First-principles data

## Pd4Ca [I4/m]
r2SCAN results
compression modulus: 118 GPa